Relaxed structures from a DFT study of C on B's site next to C on N's site in BN (F-43m)

They can include metastable forms, forms that only their symmetry keeps from distorting, and reference structures, such as a clean host or a free molecule. Many lattices were held, and may come from another functional. Learned potentials proposed many of the starting structures, and made any amorphous part.

A supercell with the defect (47 B, 2 C and 47 N atoms), relaxed in r2SCAN:
96
Lattice="7.2196 -3.6098 3.6098 7.2196 -1.8049 -5.4147 0 9.0245 -1.8049" pbc="T T T"
N 8.123 4.515 -6.316
B 7.219 1.801 -5.411
B 9.03 3.602 -5.404
B 7.223 5.411 -5.419
B 5.412 7.219 -5.416
N 8.129 -0.898 -4.513
N 6.314 0.899 -4.509
N 9.959 0.919 -4.53
N 8.108 2.707 -4.494
N 6.322 4.513 -4.515
N 9.927 4.525 -4.498
N 4.514 6.318 -4.515
B 9.026 -1.805 -3.612
B 7.218 0.001 -3.611
B 10.844 -0.004 -3.606
B 5.411 1.805 -3.608
B 9.016 1.823 -3.608
B 12.638 1.79 -3.606
B 3.611 3.609 -3.608
B 7.213 3.61 -3.605
B 10.809 3.616 -3.609
B 5.418 5.414 -3.614
B 9.025 5.419 -3.61
B 3.607 7.218 -3.608
N 8.123 -2.704 -2.711
N 11.735 -2.706 -2.706
N 6.317 -0.901 -2.709
N 9.931 -0.896 -2.714
N 13.542 -0.905 -2.705
N 4.511 0.907 -2.701
N 8.129 0.903 -2.712
N 11.736 0.9 -2.706
N 6.307 2.707 -2.696
N 9.925 2.709 -2.707
N 13.533 2.708 -2.713
N 4.528 4.514 -2.721
N 8.12 4.514 -2.706
N 11.731 4.506 -2.712
N 2.711 6.32 -2.711
N 6.321 6.32 -2.711
B 12.63 -3.612 -1.805
B 7.22 -1.802 -1.807
B 10.832 -1.804 -1.806
B 5.412 0.001 -1.804
B 9.026 0.003 -1.804
B 12.64 -0.003 -1.802
B 3.589 1.805 -1.811
B 7.218 1.809 -1.803
B 10.829 1.805 -1.801
B 1.81 3.6 -1.797
B 5.411 3.628 -1.809
B 9.019 3.613 -1.802
B 3.618 5.408 -1.798
B 7.219 5.419 -1.809
B 1.807 7.212 -1.804
N 9.927 -2.705 -0.905
N 4.514 -0.9 -0.903
N 8.123 -0.899 -0.906
N 11.735 -0.904 -0.904
N 2.706 0.902 -0.904
N 6.313 0.908 -0.903
N 9.93 0.903 -0.902
N 0.888 2.689 -0.902
N 4.494 2.724 -0.869
N 8.122 2.708 -0.902
C 2.738 4.481 -0.871
N 6.315 4.513 -0.904
N 9.927 4.514 -0.904
N 4.528 6.33 -0.904
B 10.823 -3.608 -0.001
B 5.418 -1.8 0.001
B 9.025 -1.805 -0.004
B 3.609 -0.004 0
B 7.224 0.005 0.004
B 1.797 1.804 -0.018
B 5.419 1.802 0.015
B 9.027 1.804 0.008
C 3.599 3.617 -0.006
B 7.22 3.61 0
B 5.411 5.419 -0.018
N 8.12 -2.709 0.901
N 2.71 -0.903 0.902
N 6.322 -0.899 0.902
N 9.927 -0.917 0.89
N 4.517 0.901 0.905
N 8.123 0.901 0.9
N 6.32 2.705 0.905
N 4.493 4.479 0.885
N 8.122 4.512 0.901
B 9.019 -3.612 1.802
B 3.611 -1.806 1.806
B 7.213 -1.809 1.805
B 5.421 -0.003 1.809
B 7.232 1.8 1.81
B 7.217 5.413 1.801
N 6.307 -2.719 2.708

A supercell with the defect (47 B, 2 C and 47 N atoms), relaxed in HSE06:
96
Lattice="7.2196 -3.6098 3.6098 7.2196 -1.8049 -5.4147 0 9.0245 -1.8049" pbc="T T T"
N 8.122 4.515 -6.316
B 7.219 1.801 -5.411
B 9.028 3.604 -5.403
B 7.223 5.412 -5.419
B 5.412 7.219 -5.416
N 8.129 -0.897 -4.513
N 6.314 0.899 -4.509
N 9.963 0.922 -4.532
N 8.108 2.707 -4.494
N 6.322 4.513 -4.515
N 9.926 4.525 -4.498
N 4.514 6.318 -4.515
B 9.026 -1.805 -3.613
B 7.218 0.002 -3.611
B 10.844 -0.004 -3.606
B 5.411 1.805 -3.608
B 9.017 1.823 -3.61
B 12.638 1.79 -3.606
B 3.611 3.609 -3.608
B 7.213 3.61 -3.604
B 10.809 3.615 -3.61
B 5.419 5.414 -3.614
B 9.025 5.419 -3.609
B 3.607 7.218 -3.608
N 8.123 -2.704 -2.711
N 11.735 -2.706 -2.707
N 6.317 -0.9 -2.71
N 9.93 -0.896 -2.714
N 13.542 -0.905 -2.705
N 4.511 0.907 -2.701
N 8.129 0.903 -2.713
N 11.737 0.9 -2.705
N 6.307 2.707 -2.695
N 9.925 2.709 -2.707
N 13.533 2.708 -2.714
N 4.528 4.514 -2.721
N 8.12 4.514 -2.705
N 11.731 4.506 -2.712
N 2.712 6.32 -2.71
N 6.321 6.32 -2.711
B 12.63 -3.612 -1.805
B 7.22 -1.802 -1.807
B 10.832 -1.804 -1.806
B 5.412 0.001 -1.804
B 9.026 0.003 -1.804
B 12.64 -0.003 -1.802
B 3.589 1.806 -1.81
B 7.218 1.809 -1.803
B 10.829 1.805 -1.801
B 1.808 3.598 -1.799
B 5.41 3.628 -1.808
B 9.02 3.613 -1.802
B 3.62 5.41 -1.8
B 7.219 5.418 -1.808
B 1.807 7.212 -1.804
N 9.927 -2.705 -0.905
N 4.514 -0.9 -0.903
N 8.123 -0.899 -0.906
N 11.735 -0.903 -0.904
N 2.706 0.902 -0.904
N 6.313 0.908 -0.904
N 9.93 0.903 -0.902
N 0.888 2.689 -0.903
N 4.491 2.727 -0.866
N 8.122 2.708 -0.902
C 2.739 4.479 -0.869
N 6.315 4.513 -0.904
N 9.927 4.514 -0.904
N 4.528 6.33 -0.905
B 10.823 -3.608 -0.001
B 5.419 -1.8 0.001
B 9.025 -1.805 -0.004
B 3.609 -0.004 0
B 7.223 0.005 0.003
B 1.798 1.805 -0.018
B 5.419 1.802 0.015
B 9.027 1.804 0.008
C 3.602 3.614 -0.003
B 7.22 3.61 0
B 5.41 5.418 -0.018
B 3.611 7.218 0.001
N 8.12 -2.709 0.901
N 2.71 -0.903 0.902
N 6.322 -0.9 0.902
N 9.926 -0.917 0.89
N 4.517 0.9 0.905
N 8.123 0.901 0.9
N 6.32 2.705 0.905
N 4.491 4.475 0.883
N 8.122 4.512 0.901
B 9.019 -3.612 1.802
B 7.213 -1.81 1.805
B 5.421 -0.003 1.809
B 7.232 1.8 1.81
B 7.218 5.413 1.801
N 6.306 -2.72 2.707

A supercell with the defect (47 B, 2 C and 47 N atoms), relaxed in PBEsol:
96
Lattice="7.2196 -3.6098 3.6098 7.2196 -1.8049 -5.4147 0 9.0245 -1.8049" pbc="T T T"
N 8.123 4.514 -6.316
B 7.219 1.802 -5.411
B 9.028 3.604 -5.403
B 7.223 5.412 -5.419
B 5.412 7.219 -5.416
N 8.129 -0.897 -4.513
N 6.314 0.899 -4.509
N 9.961 0.92 -4.531
N 8.108 2.707 -4.495
N 6.322 4.513 -4.515
N 9.926 4.524 -4.499
N 4.514 6.318 -4.515
B 9.026 -1.805 -3.612
B 7.218 0.002 -3.611
B 10.844 -0.004 -3.606
B 5.411 1.805 -3.608
B 9.017 1.822 -3.61
B 12.638 1.791 -3.606
B 3.611 3.609 -3.608
B 7.213 3.61 -3.604
B 10.81 3.615 -3.61
B 5.418 5.414 -3.614
B 9.025 5.419 -3.609
B 3.607 7.218 -3.608
N 8.123 -2.704 -2.711
N 11.735 -2.706 -2.707
N 6.318 -0.901 -2.71
N 9.93 -0.896 -2.714
N 13.542 -0.904 -2.706
N 4.511 0.907 -2.701
N 8.129 0.903 -2.713
N 11.736 0.9 -2.705
N 6.307 2.707 -2.696
N 9.926 2.708 -2.707
N 13.533 2.708 -2.713
N 4.527 4.514 -2.72
N 8.12 4.514 -2.705
N 11.731 4.506 -2.712
N 2.712 6.32 -2.71
N 6.321 6.32 -2.71
B 12.63 -3.611 -1.805
B 7.22 -1.802 -1.807
B 10.831 -1.804 -1.806
B 5.412 0.001 -1.804
B 9.026 0.003 -1.804
B 12.64 -0.003 -1.802
B 3.59 1.806 -1.81
B 7.218 1.809 -1.804
B 10.829 1.805 -1.801
B 1.808 3.599 -1.799
B 5.409 3.627 -1.808
B 9.02 3.613 -1.802
B 3.619 5.41 -1.8
B 7.219 5.418 -1.808
B 1.807 7.212 -1.804
N 9.927 -2.705 -0.905
N 4.514 -0.9 -0.903
N 8.123 -0.899 -0.906
N 11.735 -0.903 -0.904
N 2.706 0.902 -0.904
N 6.314 0.908 -0.904
N 9.93 0.903 -0.902
N 0.888 2.69 -0.903
N 4.493 2.725 -0.868
N 8.123 2.708 -0.902
C 2.739 4.479 -0.869
N 6.315 4.513 -0.903
N 9.927 4.514 -0.904
N 4.527 6.33 -0.905
B 10.823 -3.608 -0.001
B 5.419 -1.8 0.001
B 9.024 -1.805 -0.004
B 3.609 -0.004 0
B 7.223 0.005 0.003
B 1.798 1.805 -0.017
B 5.419 1.802 0.014
B 9.027 1.804 0.008
C 3.6 3.616 -0.005
B 7.22 3.61 0
B 5.409 5.418 -0.017
B 3.611 7.218 0.001
N 8.12 -2.709 0.901
N 2.71 -0.903 0.902
N 6.322 -0.9 0.901
N 9.926 -0.916 0.89
N 4.517 0.9 0.905
N 8.123 0.901 0.9
N 6.321 2.705 0.905
N 4.492 4.477 0.884
N 8.123 4.512 0.902
B 9.02 -3.612 1.802
B 7.212 -1.81 1.805
B 5.421 -0.003 1.808
B 7.232 1.8 1.81
B 7.218 5.414 1.801
N 6.306 -2.719 2.708

A supercell with the defect (47 B, 2 C and 47 N atoms), relaxed in RPBE:
96
Lattice="7.2196 -3.6098 3.6098 7.2196 -1.8049 -5.4147 0 9.0245 -1.8049" pbc="T T T"
N 8.123 4.514 -6.316
B 7.22 1.802 -5.411
B 9.029 3.603 -5.404
B 7.223 5.412 -5.419
B 5.412 7.219 -5.416
N 8.129 -0.898 -4.513
N 6.314 0.899 -4.509
N 9.959 0.919 -4.529
N 8.108 2.707 -4.495
N 6.322 4.513 -4.515
N 9.926 4.524 -4.499
N 4.514 6.318 -4.515
B 9.026 -1.805 -3.612
B 7.218 0.001 -3.611
B 10.844 -0.004 -3.606
B 5.411 1.805 -3.608
B 9.017 1.822 -3.609
B 12.639 1.791 -3.606
B 3.611 3.609 -3.608
B 7.213 3.61 -3.605
B 10.81 3.616 -3.61
B 5.418 5.414 -3.614
B 9.025 5.419 -3.609
B 3.607 7.218 -3.608
N 8.123 -2.704 -2.711
N 11.735 -2.706 -2.707
N 6.317 -0.901 -2.709
N 9.93 -0.897 -2.713
N 13.542 -0.904 -2.706
N 4.511 0.907 -2.702
N 8.129 0.903 -2.712
N 11.736 0.9 -2.705
N 6.307 2.707 -2.696
N 9.926 2.708 -2.707
N 13.533 2.708 -2.713
N 4.527 4.514 -2.72
N 8.12 4.514 -2.706
N 11.731 4.506 -2.712
N 2.712 6.32 -2.71
N 6.321 6.32 -2.71
B 12.63 -3.611 -1.805
B 7.22 -1.802 -1.807
B 10.831 -1.804 -1.806
B 5.412 0.001 -1.804
B 9.026 0.003 -1.804
B 12.64 -0.003 -1.802
B 3.59 1.806 -1.811
B 7.218 1.809 -1.803
B 10.829 1.805 -1.801
B 1.809 3.6 -1.798
B 5.41 3.627 -1.809
B 9.02 3.613 -1.802
B 3.618 5.409 -1.799
B 7.219 5.418 -1.808
B 1.807 7.212 -1.804
N 9.927 -2.705 -0.905
N 4.514 -0.9 -0.903
N 8.123 -0.899 -0.906
N 11.735 -0.903 -0.904
N 2.706 0.902 -0.904
N 6.314 0.908 -0.904
N 9.93 0.903 -0.902
N 0.888 2.69 -0.903
N 4.494 2.724 -0.87
N 8.122 2.708 -0.902
C 2.738 4.481 -0.871
N 6.316 4.513 -0.903
N 9.927 4.514 -0.904
N 4.527 6.33 -0.904
B 10.823 -3.608 -0.001
B 5.418 -1.8 0.001
B 9.024 -1.805 -0.004
B 3.609 -0.004 0
B 7.223 0.005 0.003
B 1.797 1.805 -0.017
B 5.419 1.801 0.014
B 9.027 1.804 0.008
C 3.599 3.617 -0.006
B 7.22 3.61 0
B 5.41 5.419 -0.017
B 3.611 7.218 0.001
N 8.12 -2.709 0.901
N 2.71 -0.903 0.902
N 6.322 -0.9 0.902
N 9.926 -0.916 0.89
N 4.517 0.9 0.905
N 8.123 0.901 0.9
N 6.32 2.705 0.905
N 4.493 4.479 0.886
N 8.122 4.512 0.902
B 9.02 -3.612 1.802
B 7.213 -1.81 1.805
B 5.421 -0.003 1.808
B 7.232 1.8 1.81
B 7.218 5.413 1.801
N 6.307 -2.719 2.708
